Computed values

We ran r²SCAN+D4 on beta′-As2Te3 [#11] and found that its shear elastic modulus is 18 GPa and its Young's modulus (Y) is 44 GPa.
We ran r2SCAN on Hf2Pt2AlSb (hafnium platinum aluminum antimonide) [#122] and found that its theoretical density is 12.14 g/cm³, its energy above the lowest-energy combination of other phases is -80 meV atom⁻¹ and its atomisation energy per atom is 6.18 eV/atom.
We ran r2SCAN on the (100) facet of spinel HgIn2S4 (remark: may be polar) and found that its surface energy σ is 0.51 J/m2.
When K4RuSb3F24 [#47] is calculated with r2SCAN (remark: the magnetic order is undecided), the net spin moment is 0.09 μ_B/atom.
When Na4(BH4)3Br [#13] is calculated with r²SCAN+rVV10, the volume per atom is 10.4 Å^3/atom.
When the (010) facet of intermetallic ZrSn2 [#63] is calculated with r2SCAN, the E_vac − EF is 4.04 eV.
We ran r²SCAN+rVV10 on the (0001) facet of La4Ir9Si2 (lanthanum iridium silicide) [#164] and found that its E_vac − EF is 3.17 eV.
We ran r²SCAN+rVV10 on the (131) facet of KY2CuSe4 (potassium yttrium copper selenide) [#63] and found that its surface energy σ is 0.67 J/m2.
When Sc4N3Br [#194] is calculated with r²SCAN+rVV10, for its lowest face, the E_surf is 0.21 J/m2 and the WF is 3.96 eV.
When Zr4BN [P4122] is calculated with r2SCAN, the E_form is -0.91 eV/atom.
We ran r²SCAN+rVV10 on Ba6AgS5 (barium silver sulfide) [#12] and found that its theoretical density is 4.54 g/cm³, its energy above the lowest-energy combination of other phases is 81 meV atom⁻¹, its atomisation energy per atom is 4.66 eV/atom and its density of states at the Fermi level is 0.61 per eV per atom.
We ran r²SCAN+U on MnTi2O6 (manganese titanium oxide) [#136] and found that its K0 is 236 GPa.
When BaSe2 (barium selenide) [#205] is calculated with HSE06, the computed smallest direct gap is 2.77 eV.
We ran HSE06 on CrB2O6 [#121] and found that its computed smallest direct gap is 2.53 eV.
When the (001) facet of K2Ba6Ge4Te5 [#5] is calculated with r²SCAN+rVV10, the surface energy σ is 0.43 J/m2.
We ran HSE06 on Cs3BiO (cesium bismuth oxide) [#8] and found that its computed bandgap energy is 1.28 eV.
We ran HSE06 on ordered Hf1.5Zr1.5W2N3S4Br2F [#146] and found that its computed bandgap energy is 2.02 eV.
We ran r²SCAN+rVV10 on Ga3SbS6 [#146] and found that its volume per atom is 24.4 Å^3/atom.
We ran r2SCAN on Ru2TaO6 (ruthenium tantalum oxide) [#136] and found that its K0 is 261 GPa.
When PbTcO3 [P31c] is calculated with r2SCAN, the E_form is -1.47 eV/atom.
We ran r2SCAN on NaLi3V4O12 [C2] and found that its theoretical density is 2.97 g/cm³, its energy above the lowest-energy combination of other phases is 7 meV atom⁻¹ and its atomisation energy per atom is 5.43 eV/atom.
When Mg(OH)2 [#227] is calculated with r2SCAN, the E_form is -1.83 eV/atom. Measurements on Mg(OH)2 (trigonal, P-3m1) find a formation enthalpy of -924.7 kJ/mol (298 K).
We ran r²SCAN+rVV10 on Y2MgHfTe6 (yttrium magnesium hafnium telluride) [#162] and found that its shear elastic modulus is 20 GPa and its Young's modulus (Y) is 49 GPa.
We ran r2SCAN on the (201) facet of Lu2Sc3O7 (lutetium scandium oxide) [#8] and found that its surface energy σ is 1.48 J/m2.